F4 Fe1 K1 Na1 in I4mm, #107 by PBE0 → theoretical bandgap energy 4.0 eV
Cd1 Pb1 Se2 in Cm, #8 by HSE06 → theoretical lowest direct bandgap 1.676 eV
rhombohedral lithium niobate in R3c, #161, -1.5% axial strain along [11-20] at fixed cross-section by PBE → minimum optical phonon frequency ω_min at the Γ point (imaginary modes negative) 145.6 cm^-1
ZrS₂ (zirconium disulfide), sheet by r2SCAN+rVV10 → ionization potential 6.8 eV